CaAlSi in I4$_1$md, #109 by DFT-r2SCAN → plasma frequency 4.01 eV, rms Fermi velocity 6.23 ×10⁵ m/s, resistivity times mean free path 19.7 ×10⁻¹⁶ Ω m², lowest plasma frequency 3.60 eV, highest plasma frequency 4.20 eV, resistivity times mean free path along best axis 18.5 ×10⁻¹⁶ Ω m²
Ce2SnH2 in I4/mmm by DFT-r2SCAN → plasma frequency 1.35 eV, rms Fermi velocity 2.47 ×10⁵ m/s, resistivity times mean free path 74.4 ×10⁻¹⁶ Ω m², lowest plasma frequency 1.26 eV, highest plasma frequency 1.50 eV, resistivity times mean free path along best axis 69.8 ×10⁻¹⁶ Ω m²
AcCoAsO$_6$ in C2, #5 by r2SCAN+U → electron density of states mass 10 m_e, effective density of conduction states at 300 K 7.9e+20 per cm³, distance to the next conduction band of its spin 0.19 eV, hole mass 4.6 m_e, hole density of states mass 4.6 m_e, effective density of valence states at 300 K 2.4e+20 per cm³
Sc$_2$ZrZn$_3$ in P4/mmm, #123 by DFT-r2SCAN → states at the Fermi level per eV per atom of its element (Sc 3d) 1.05, states at the Fermi level per eV per atom of its element (Zr 4d) 1.01, states at the Fermi level per eV per atom of its element (Zn 3d) 0.015